{"formula": "2×1 reconstruction of the clean Si(001) surface", "case": "reaction BH3(g) → BH2* + H* (dissociative adsorption) at the two atoms of one dimer (bare Si and bare Si), periodic surface cell, 2.36 nm²", "xc": "r2SCAN+rVV10", "remark": "not checked against measurements", "adsorption energy before reaction (negative if bound) [eV]": -2.19, "reaction energy (from the separated reactants to the product) [eV]": -2.15}
{"formula": "α-cristobalite SiO2(101) with 4.9 single Si-OH groups per nm²", "case": "reaction O-H* + SiH(NMe2)3 → O-Si(NMe2)3* + H2 (first ligand exchange), periodic surface cell, 1.63 nm²", "xc": "ωB97M-V//r2SCAN+rVV10", "remark": "not checked against measurements", "adsorption energy before reaction (negative if bound) [eV]": -0.98, "reaction energy (from the separated reactants to the separated products) [eV]": -1.88, "reaction energy (from the separated reactants to the adsorbed products, before desorption) [eV]": -1.94, "desorption energy of the gaseous product [eV]": 0.06}
{"formula": "otherwise hydrogen-terminated Si(110) surface", "case": "reaction Ge2H6(g) → GeH3* + GeH3* (dissociative adsorption; GeH3 goes to the Si atom and GeH3 to the Ge atom) at two bonded surface atoms (bare Si and bare Ge), periodic surface cell, 1.25 nm²", "xc": "r2SCAN+rVV10", "remark": "not checked against measurements", "adsorption energy before reaction (negative if bound) [eV]": -0.53, "reaction energy (from the separated reactants to the product, at the best site found) [eV]": -2.27}
{"formula": "clean m-HfO2(-111)", "case": "ligand transfer O* + CF4 → O-CF3* + F*, which hands F to a top Hf atom (originally bonded to 6 O), 1.31 nm^2 surface supercell", "xc": "r2SCAN+rVV10", "remark": "not checked against measurements", "adsorption energy before reaction (negative if bound) [eV]": -0.43, "reaction energy (from the separated reactants to the product) [eV]": -2.22}